DFT results

[r2SCAN-D4//ωB97X-D3(BJ)] electron-impact fragmentation of InCl2(NH3) gas into the anion InCl2⁻ and the cation NH3⁺ (remark: not checked against measurements): thermodynamic threshold energy at 0 K = 7.65 eV
[RPBE//rev-vdW-DF2] Ru(0001) surface reaction CpH_ads → Cp_ads + H_ads: activation energy (E_a) relative to the adsorbed reactant state = 0.34 eV, transition-state energy relative to the gas-phase reactant = -0.53 eV
[ωB97M-V//ωB97X-D3(BJ)] the gas-phase ion-pair formation e⁻ + SiCl2(OH)2 → SiCl(OH)2⁺ + Cl⁻ + e⁻ (remark: not checked against measurements): thermodynamic threshold energy at 0 K = 8.44 eV
[rev-vdW-DF2] an adlayer of acac on Al/Co-terminated CoAl(110), 0.91 nm² cell, acac: acetylacetonate (remark: not checked against measurements; a forced packing, past saturation): E_f/adsorbate (mean) at 4.4 per nm², gas references CH4, H2O and H2 = 4.62 eV
[rev-vdW-DF2//r2SCAN+rVV10] OH/H2O-terminated GaN(0001) (3:1, one ligand on every top Ga) after OH-to-Cl exchange at 8.6 sites/nm², reaction OH(surface) + 1/2 Cl2(g) → Cl(surface) + 1/2 O2(g) + 1/2 H2(g), A = 1.05 nm² per surface cell (remark: not checked against measurements; a rebuilt layer, which a real surface needn't reach; the polar slab has an unscreened field; the starting surface has a lower form): cumulative average reaction energy up to this coverage, starting from zero = 1.32 eV
[r2SCAN] In-Ga-Zn oxide (amorphous, 2:1:3 metal atomic ratio), Zn atom (bonded to 4 O; 3.34 Å from the defect) at an O vacancy holding one H (charge -1; as H on metal; the missing O was bonded to 1 In, 2 Ga and 1 Zn; nearest metals Ga at 1.3 Å, In at 1.7 Å, Zn at 2.7 Å, Ga at 3.1 Å and Zn at 3.3 Å) (remark: not checked against measurements; a learned potential made the glass; metals trap two of the electrons, and in HSE06 such forms are almost never as stable as charge +1; without the cell's charged background, about 0.2 eV higher per unit of positive charge; with the core hole its sign may differ): initial-state Zn 1s core-level binding energy shift relative to the Zn average in the defect-free film = -0.28 eV, initial-state Zn 1s core-level binding energy shift relative to the same atom in the defect-free structure = -0.15 eV
[B2GP-PLYP-D3(BJ)//ωB97X-D3(BJ)] dissociative attachment of a free electron to NH2I (gas phase, products NH2⁻ and I) (remark: not checked against measurements): thermodynamic threshold energy at 0 K = 1.08 eV
[HSE06//r2SCAN+rVV10] initially bare Si(100), with buckled dimers (p(2×2)), after adsorbing 16.9 F per nm², 1.18 nm² cell (remark: a rebuilt layer, which a real surface needn't reach; r2SCAN+rVV10 missed its lab check on level shifts): valence band maximum of the slab relative to vacuum = -7.25 eV, E_CBM − E_vac of the slab = -5.22 eV